Calculated properties

At the r²SCAN+U level, CaNiMnO(PO4)2 [Pnma] shows an average volume per atom of 11.6 Å³/atom. According to r2SCAN, TiCuZn [P-6m2] has an interband part of Im ε(ω) at a photon energy of 3 eV of 11 and an interband part of Im ε(ω) at a photon energy of 5 eV of 13. At the r2SCAN level, Sr3Al3NbSi2O14 [P321] shows an O 2p PDOS per atom integrated over occupied states of 5.2 and an oxygen 2p band centre (filled states only, valence band top at zero) of -2.09 eV. According to r2SCAN, WMnNi2 [I4/mmm] has a W-site μ_spin magnitude (incl. SOC) of 0.50 μB, a Mn-site μ_spin magnitude (incl. SOC) of 2.76 μB and a spin contribution to the total magnetic moment with SOC of 2.32 μB per formula unit. At the r²SCAN+U level, Mg2SnVO6 [P1] shows a spontaneous magnetization of 0.11 T. According to r2SCAN, CaZn2Al6 [P4/mmm] has a DOS at E_F of 0.40 per eV per atom. At the r2SCAN level, La2AgAu [Pmc21] shows an average volume per atom of 28.1 Å³/atom. At the r2SCAN level, AgGa8Al5 [I-4] shows a N_4d(E_F) of Ag in states/(eV·Ag atom) of 0.055, a N_4s(E_F) of Ga in states/(eV·Ga atom) of 0.13, a N_4p(E_F) of Ga in states/(eV·Ga atom) of 0.22 and a N_3p(E_F) of Al in states/(eV·Al atom) of 0.25.